Computed values

When RbGdCdSe3 in Cmcm, No. 63 is calculated with HSE06, the theoretical direct band gap is 3.00 eV.
When AcMg2TaN4 in Pmn2_1, No. 31 is calculated with HSE06, the theoretical direct band gap is 3.25 eV, the theoretical band-gap energy (incl. SOC) is 2.91 eV and the theoretical direct band gap with SOC is 3.13 eV.
We ran HSE06 on MgSbO2Cl in P2_1/m, No. 11 and found that its theoretical direct band gap is 4.76 eV, its theoretical band-gap energy (incl. SOC) is 4.28 eV and its theoretical direct band gap with SOC is 4.73 eV.
When NH4I in P4/nmm is calculated with r²SCAN+rVV10, the theoretical direct band gap is 4.16 eV and the theoretical band-gap energy (incl. SOC) is 4.03 eV.
When K2ZrNb6Cl18 in R-3, No. 148 is calculated with HSE06, the theoretical direct band gap is 0.79 eV.
We ran r2SCAN on CsNH2SO3 in Pnma, No. 62 and found that its theoretical direct band gap is 6.00 eV.
We ran HSE06 on cubic perovskite RbZnF3 and found that its theoretical direct band gap is 7.69 eV and its theoretical band-gap energy (incl. SOC) is 6.35 eV.
We ran HSE06 on CuZnBr3 in C2/m, No. 12 and found that its theoretical direct band gap is 3.01 eV and its theoretical band-gap energy (incl. SOC) is 2.93 eV.
We ran HSE06 on Li2CeMgSe4 in P2/m and found that its theoretical direct band gap is 1.69 eV, its theoretical band-gap energy (incl. SOC) is 1.56 eV and its theoretical direct band gap with SOC is 1.56 eV.
When RbTl2MoCl8 in P2/m, No. 10 is calculated with HSE06, the theoretical direct band gap is 0.72 eV.
When Rb2MnSnBr6 in Fm-3m, No. 225 is calculated with HSE06, the theoretical direct band gap is 2.79 eV and the theoretical band-gap energy (incl. SOC) is 2.66 eV.
We ran HSE06 on InAsO4·H2O in P-1, No. 2 and found that its theoretical direct band gap is 4.45 eV and its theoretical band-gap energy (incl. SOC) is 4.36 eV.
We ran r²SCAN+U on Tl4MoF7 in C2/m, No. 12 and found that its theoretical direct band gap is 2.94 eV and its theoretical band-gap energy (incl. SOC) is 2.74 eV.
We ran r2SCAN on Bi2TiO5 in Cmc21 and found that its theoretical direct band gap is 3.14 eV and its theoretical band-gap energy (incl. SOC) is 2.91 eV.
When Cr(NH3)3Br3 in P-1, No. 2 is calculated with HSE06, the theoretical direct band gap is 3.57 eV.
When SrCuRuO6 in C2, No. 5 is calculated with HSE06, the theoretical direct band gap is 1.07 eV.
When PaOBr3 in C2/m, No. 12 is calculated with HSE06, the theoretical direct band gap is 3.13 eV, the theoretical band-gap energy (incl. SOC) is 2.93 eV and the theoretical direct band gap with SOC is 2.94 eV.
We ran HSE06 on Rb2SnIBr5 in I4mm and found that its theoretical direct band gap is 1.73 eV, its theoretical band-gap energy (incl. SOC) is 1.52 eV and its theoretical direct band gap with SOC is 1.52 eV.
We ran HSE06 on Cm2H4Se in R-3m, No. 166 and found that its theoretical direct band gap is 2.24 eV and its theoretical band-gap energy (incl. SOC) is 1.94 eV.
We ran HSE06 on Cs2TeBr2F4 in I4/mmm and found that its theoretical direct band gap is 3.23 eV, its theoretical band-gap energy (incl. SOC) is 3.15 eV and its theoretical direct band gap with SOC is 3.15 eV.
We ran HSE06 on C14H19BF2O3 in P-1, No. 2 and found that its theoretical direct band gap is 4.47 eV and its theoretical band-gap energy (incl. SOC) is 4.47 eV.
We ran HSE06 on C18H32N8O2 in P-1, No. 2 and found that its theoretical direct band gap is 3.65 eV and its theoretical band-gap energy (incl. SOC) is 3.63 eV.
We ran r²SCAN+U on Zn2CoAsO6 in C2/c, No. 15 and found that its theoretical direct band gap is 3.00 eV.
We ran HSE06 on KTeO2Br in P2_1/m, No. 11 and found that its theoretical direct band gap is 3.83 eV, its theoretical band-gap energy (incl. SOC) is 3.39 eV and its theoretical direct band gap with SOC is 3.71 eV.
We ran HSE06 on LiMnTiO4 in C2/c and found that its theoretical direct band gap is 2.88 eV.
We ran HSE06 on C10H12BrNO3 in P21 and found that its theoretical direct band gap is 4.39 eV and its theoretical band-gap energy (incl. SOC) is 4.37 eV.
When Bi2ScO4Cl in P4/mmm, No. 123 is calculated with HSE06, the theoretical direct band gap is 2.90 eV, the theoretical band-gap energy (incl. SOC) is 2.44 eV and the theoretical direct band gap with SOC is 2.68 eV.
We ran HSE06 on Cs6H3IBr2 in C2/m, No. 12 and found that its theoretical direct band gap is 4.09 eV, its theoretical band-gap energy (incl. SOC) is 4.01 eV and its theoretical direct band gap with SOC is 4.08 eV.
We ran r²SCAN+rVV10 on TlAgPuCl6 in P-31c, No. 163 and found that its theoretical direct band gap is 0.54 eV and its theoretical band-gap energy (incl. SOC) is 0.61 eV.
When Rb2CaEuBi2 in P-4m2, No. 115 is calculated with r²SCAN+rVV10, the theoretical direct band gap is 0.27 eV and the theoretical band-gap energy (incl. SOC) is 0.07 eV.
We ran HSE06 on K4BaNp3O12 in Im-3m, No. 229 and found that its theoretical direct band gap is 3.57 eV.
When C8H4KNO2 in P2_1/c, No. 14 is calculated with r²SCAN+rVV10, the theoretical direct band gap is 3.01 eV.